Calculated properties

| Crystal | Symmetry | Case | Functional | Remark | Result |
|---|---|---|---|---|---|
| ordered In0.6Al0.4N | R3m | - | GGA-PBEsol | - | softest optical mode frequency at q = 0 (negative if unstable) 56.09 1/cm; κ_l,avg (300 K) 46.71 W/(m·K); basal-plane (⊥ c) lattice thermal conductivity at T = 300 K 59.19 W/(m·K); mean κ_lat of the monoisotopic crystal at T = 300 K 46.99 W/(m·K) |
| BCl3 | P6_3/m | under an applied pressure of 3 GPa | vdW-DF3-opt2 | - | softest optical mode frequency at q = 0 (negative if unstable) 70.96 1/cm |
| Se | P4_2/mnm | - | rVV10 | - | softest optical mode frequency at q = 0 (negative if unstable) -44.10 1/cm |
| Sr3Ti2SnO9 | P-3m1 | -2.4% uniaxial strain along [11-20] | r²SCAN | - | softest optical mode frequency at q = 0 (negative if unstable) 41.43 1/cm; orientationally averaged electronic relative permittivity ε_r,∞ 4.822; directionally averaged long-wavelength refractive index 2.196 |
| ordered Cd0.5Zn0.5Te | R3m | - | GGA-PBEsol | - | softest optical mode frequency at q = 0 (negative if unstable) 33.04 1/cm |
| wurtzite InP | P6_3mc | applied [11-20]–[0001] shear of +3% | GFN1-xTB (tight binding) | - | softest optical mode frequency at q = 0 (negative if unstable) 45.96 1/cm |
| RhCu2In | P4/mmm | uniaxial strain ∥ [001]: +2.4% | HSE | - | softest optical mode frequency at q = 0 (negative if unstable) 118.1 1/cm |
| ordered In0.5Ga0.25Al0.25P | R3m | - | GGA-PBEsol | - | softest optical mode frequency at q = 0 (negative if unstable) 46.09 1/cm |
| VRh | P2/m | -1% equibiaxial strain in (001) | GGA-PBEsol | - | softest optical mode frequency at q = 0 (negative if unstable) 115.2 1/cm |
| BaAgZnIn | R3m | - | r²SCAN | - | softest optical mode frequency at q = 0 (negative if unstable) 59.72 1/cm |
| Cr3Ge | Pm-3m | - | r²SCAN | doubtful | softest optical mode frequency at q = 0 (negative if unstable) 57.80 1/cm |
| ordered Sr0.5Ca0.5SO4 | R-3 | - | r²SCAN | - | softest optical mode frequency at q = 0 (negative if unstable) 67.33 1/cm; orientationally averaged electronic relative permittivity ε_r,∞ 2.624; directionally averaged long-wavelength refractive index 1.620; Δn (n_e − n_o) -0.018 |
| AgTl3P2Se2 | P-4m2 | - | GGA-PBEsol | - | softest optical mode frequency at q = 0 (negative if unstable) 27.83 1/cm |
| Sc4CSe3 | Cmmm | - | MACE-MPA-0 (machine-learned potential) | - | softest optical mode frequency at q = 0 (negative if unstable) 105.1 1/cm |
| MgYCu2Ga2 | P-3m1 | - | PET-OMat-S (machine-learned potential) | - | softest optical mode frequency at q = 0 (negative if unstable) 79.61 1/cm |
| Na2BiInTe4 | P2/m | - | GGA-PBEsol | - | softest optical mode frequency at q = 0 (negative if unstable) 31.62 1/cm |
| Mo2N | P63/mmc | - | HSE | - | softest optical mode frequency at q = 0 (negative if unstable) -47.80 1/cm |
| LaSr4 | R-3m | - | GGA-PBEsol | - | softest optical mode frequency at q = 0 (negative if unstable) 61.50 1/cm |
| Ti3NbZn2 | P4/mmm | - | r²SCAN | - | softest optical mode frequency at q = 0 (negative if unstable) 110.2 1/cm |
| ScCd3AlO6 | R3m | under an applied pressure of 8 GPa | HSE | - | softest optical mode frequency at q = 0 (negative if unstable) 11.27 1/cm |
| RbNa2CuS2 | I4/mmm | - | MACE-MPA-0 (machine-learned potential) | - | softest optical mode frequency at q = 0 (negative if unstable) 19.31 1/cm |
| NaIF2 | P6_3/mmc | - | r²SCAN | - | softest optical mode frequency at q = 0 (negative if unstable) -67.02 1/cm |
| InAl2N3 | I-4m2 | - | r²SCAN | - | softest optical mode frequency at q = 0 (negative if unstable) 161.0 1/cm; κ_l,avg (300 K) 98.66 W/(m·K); basal-plane (⊥ c) lattice thermal conductivity at T = 300 K 121.0 W/(m·K); mean κ_lat of the monoisotopic crystal at T = 300 K 99.33 W/(m·K) |
| ordered Sn0.25Si0.75 | R-3m | +3% (0001) biaxial strain, out-of-plane dimension fixed | GGA-PBEsol | - | softest optical mode frequency at q = 0 (negative if unstable) 49.16 1/cm |